Computed values

Within r2SCAN, Y2Rh3IrSi4 in P-4m2 is found to have a Rh–Si nearest-neighbor distance of 2.37 Å, an Ir–Si nearest-neighbor distance of 2.41 Å and an Y–Rh nearest-neighbor distance of 3.12 Å.
Within r2SCAN, tetragonal YSc2AgC in P4/mmm, no. 123 is found to have a Sc–C nearest-neighbor distance of 2.24 Å, an Y–C nearest-neighbor distance of 2.50 Å and an Y–Ag nearest-neighbor distance of 3.16 Å.
La2TiRh4As3 in P-4m2 was studied in r2SCAN, where its Rh–As nearest-neighbor distance equals 2.48 Å, its Ti–Rh nearest-neighbor distance equals 2.52 Å and its La–As nearest-neighbor distance equals 3.16 Å.
monoclinic La2CoSn2 in C2/m, no. 12 was studied in r2SCAN, where its Co–Sn nearest-neighbor distance equals 2.66 Å and its La–Co nearest-neighbor distance equals 3.22 Å.
Within r²SCAN+rVV10, orthorhombic Tm2S2ICl in Pmm2, no. 25 is found to have a Tm–Cl nearest-neighbor distance of 2.62 Å, a Tm–S nearest-neighbor distance of 2.66 Å and a Tm–I nearest-neighbor distance of 2.97 Å.
Within r2SCAN, orthorhombic TlZnRhF6 in Imma, no. 74 is found to have a Zn–F nearest-neighbor distance of 1.95 Å, a Rh–F nearest-neighbor distance of 1.97 Å and a Tl–F nearest-neighbor distance of 2.70 Å.
rhombohedral Mg3Rh2Sn2 in R-3m, no. 166 was studied in r2SCAN, where its Rh–Sn nearest-neighbor distance equals 2.64 Å, its Mg–Rh nearest-neighbor distance equals 2.73 Å and its shortest Mg–Mg distance equals 2.93 Å.
Within r2SCAN, YPdAl4 in Cmcm is found to have a Pd–Al nearest-neighbor distance of 2.42 Å, a shortest Al–Al distance of 2.66 Å and an Y–Al nearest-neighbor distance of 2.94 Å.
Within r2SCAN, orthorhombic Zr6AlC4 in Cmcm, no. 63 is found to have a Zr–C nearest-neighbor distance of 2.24 Å and a Zr–Al nearest-neighbor distance of 2.77 Å.
ZrNi15In4 in P4/mmm was studied in r2SCAN, where its Ni–In nearest-neighbor distance equals 2.61 Å, its shortest Ni–Ni distance equals 2.61 Å and its Zr–Ni nearest-neighbor distance equals 2.62 Å.
Sn3BrCl5 in C2/m was studied in r²SCAN+rVV10, where its Sn–Cl nearest-neighbor distance equals 2.56 Å and its Sn–Br nearest-neighbor distance equals 2.90 Å.
RaCr2(P2O7)2 in P-1 was studied in r²SCAN+U, where its P–O nearest-neighbor distance equals 1.49 Å, its Cr–O nearest-neighbor distance equals 1.94 Å and its Ra–O nearest-neighbor distance equals 2.81 Å.
Within r2SCAN, Sr3Sn13 in Amm2 is found to have a shortest Sn–Sn distance of 2.98 Å and a Sr–Sn nearest-neighbor distance of 3.46 Å.
monoclinic Ba2Cu2Se2S in C2/m, no. 12 was studied in r²SCAN+rVV10, where its Cu–S nearest-neighbor distance equals 2.35 Å, its Cu–Se nearest-neighbor distance equals 2.52 Å and its Ba–S nearest-neighbor distance equals 2.99 Å.
Within r2SCAN, rhombohedral Nb3Fe8Cu in R3m, no. 160 is found to have a shortest Fe–Fe distance of 2.40 Å, a Nb–Fe nearest-neighbor distance of 2.77 Å and a Fe–Cu nearest-neighbor distance of 2.80 Å.
Within r²SCAN+rVV10, monoclinic Rb3Ca2PaSe6 in C2/m, no. 12 is found to have a Pa–Se nearest-neighbor distance of 2.80 Å, a Ca–Se nearest-neighbor distance of 2.97 Å and a Rb–Se nearest-neighbor distance of 3.38 Å.
rhombohedral Pd3RhSe8 in R-3m, no. 166 was studied in r²SCAN+rVV10, where its Rh–Se nearest-neighbor distance equals 2.48 Å and its Pd–Se nearest-neighbor distance equals 2.50 Å.
Within r2SCAN, monoclinic Ni6AuZn2 in C2/m, no. 12 is found to have a shortest Ni–Ni distance of 2.39 Å, a Ni–Zn nearest-neighbor distance of 2.47 Å and a Ni–Au nearest-neighbor distance of 2.58 Å.
rhombohedral Ca2YZn9 in R-3m, no. 166 was studied in r2SCAN, where its shortest Zn–Zn distance equals 2.59 Å, its Y–Zn nearest-neighbor distance equals 3.11 Å and its Ca–Zn nearest-neighbor distance equals 3.12 Å.
Within r2SCAN, orthorhombic Cr3CN in Cmcm, no. 63 is found to have a Cr–N nearest-neighbor distance of 1.93 Å and a Cr–C nearest-neighbor distance of 2.00 Å.
orthorhombic HoScS3 in Pnma, no. 62 was studied in r2SCAN, where its Sc–S nearest-neighbor distance equals 2.52 Å and its Ho–S nearest-neighbor distance equals 2.72 Å.
Within r2SCAN, trigonal LaInWO6 in P-31c, no. 163 is found to have a W–O nearest-neighbor distance of 1.93 Å, an In–O nearest-neighbor distance of 2.15 Å and a La–O nearest-neighbor distance of 2.46 Å.
Within r2SCAN, tetragonal LaRh2PtB in P4/mmm, no. 123 is found to have a Pt–B nearest-neighbor distance of 2.13 Å, a Rh–B nearest-neighbor distance of 2.16 Å and a La–Rh nearest-neighbor distance of 3.03 Å.
Within r2SCAN, La3Ga11 in Immm is found to have a shortest Ga–Ga distance of 2.57 Å and a La–Ga nearest-neighbor distance of 3.19 Å.
Within r²SCAN+rVV10, orthorhombic CsCe2S6 in Amm2, no. 38 is found to have a shortest S–S distance of 2.08 Å, a Ce–S nearest-neighbor distance of 2.80 Å and a Cs–S nearest-neighbor distance of 3.55 Å.
orthorhombic BaPu2Se4 in Cmcm, no. 63 was studied in r²SCAN+rVV10, where its Pu–Se nearest-neighbor distance equals 2.83 Å and its Ba–Se nearest-neighbor distance equals 3.18 Å.
Within r2SCAN, tetragonal Y2Rh5Al2Sn in P4/mbm, no. 127 is found to have a Rh–Al nearest-neighbor distance of 2.43 Å, a Rh–Sn nearest-neighbor distance of 2.79 Å and an Y–Al nearest-neighbor distance of 2.83 Å.
Within r2SCAN, tetragonal MnPd6Sn in P4/mmm, no. 123 is found to have a Mn–Pd nearest-neighbor distance of 2.76 Å, a shortest Pd–Pd distance of 2.76 Å and a Pd–Sn nearest-neighbor distance of 2.81 Å.
Within r2SCAN, tetragonal ZrHg2In in P4/mmm, no. 123 is found to have a shortest Hg–Hg distance of 3.09 Å and a Zr–In nearest-neighbor distance of 3.09 Å.
Within r2SCAN, tetragonal PdCu3Al4 in P4/mmm, no. 123 is found to have a Cu–Al nearest-neighbor distance of 2.55 Å and a Pd–Al nearest-neighbor distance of 2.62 Å.
Within r²SCAN+rVV10, monoclinic La6P2TeSe3 in C2/m, no. 12 is found to have a La–P nearest-neighbor distance of 2.95 Å, a La–Se nearest-neighbor distance of 2.98 Å and a La–Te nearest-neighbor distance of 3.16 Å.
Within r2SCAN, tetragonal Ta5Mo4Au in P4/mmm, no. 123 is found to have a Ta–Mo nearest-neighbor distance of 2.72 Å and a Ta–Au nearest-neighbor distance of 2.88 Å.